Calculated properties

Calculations on ZrTe (P-6m2) with Boltzmann transport in two models of scattering (r2SCAN's bands fitted to HSE06's, with spin-orbit coupling) yield a two-signed Seebeck coefficient at 600 K of -37 μV/K. With Boltzmann transport in two models of scattering (r2SCAN's bands fitted to HSE06's, with spin-orbit coupling), we obtain for rhombohedral InScSe2 (R-3m) (temperature: 600, bands: hse06, doping: 19) a two-signed Seebeck coefficient at 600 K of -34 μV/K. With Boltzmann transport in two models of scattering (r2SCAN's bands fitted to HSE06's, with spin-orbit coupling), we obtain for trigonal Sb2Se3 (antimony selenide) (P-3m1) (temperature: 600, bands: hse06, doping: 19) a two-signed Seebeck coefficient at 600 K of 0.0 μV/K. Calculations on RuAl2 (I4/mmm) with Boltzmann transport in two models of scattering (r2SCAN's bands fitted to HSE06's, with spin-orbit coupling) yield a two-signed Seebeck coefficient at 600 K of -211 μV/K. Calculations on ScWB4 (Cmmm) (temperature: 600, bands: hse06, doping: 20) with Boltzmann transport in two models of scattering (r2SCAN's bands fitted to HSE06's, with spin-orbit coupling) yield a two-signed Seebeck coefficient at 600 K of -38 μV/K.